Simulation summary

* LiTiF3 in Fddd: r2SCAN+U magnetic moment 0.00 μB/atom
* Al3Pd2RhSc3 in #189: r2SCAN magnetic moment 0.00 μB/atom
* Be7S3Se4 in #5: HSEsol magnetic moment 0.00 μB/atom
* Cu3Fe6Mn5 in #99: r2SCAN (remark: the magnetic order is undecided) magnetic moment 1.08 μB/atom
* GeMnO4 in #109: r2SCAN+U magnetic moment 0.00 μB/atom
* AlCu3 in #139: r2SCAN magnetic moment 0.00 μB/atom
* CeFe8Ni4 in #12: r2SCAN magnetic moment 1.81 μB/atom
* AlLi2Rh in #216: r2SCAN magnetic moment 0.00 μB/atom